Q: What does HSE06 on r2SCAN geometries give for an In atom (with a share of the trapped electrons; neighbours O at 2.16, 2.18, 2.20 and 2.29 Å; nearest metal Ga at 2.64 Å; 2.96 Å from the defect) at interstitial H (charge -1; as a hydroxyl; nearest metals Zn at 2.7 Å, In at 2.8 Å, Ga at 2.8 Å, In at 3.0 Å and Zn at 3.1 Å) in low-density non-crystalline InGaZnO₄ (mass density 5.24 g/cm³) (remark: such values missed their lab check, which had only other elements; a learned potential made the glass; metals trap two of the electrons, and in HSE06 such forms are almost never as stable as charge +1; includes a lasting rearrangement of the glass)?
A: The quadrupole coupling C_Q of ¹¹⁵In is -298 MHz and the field-gradient asymmetry η is 0.23.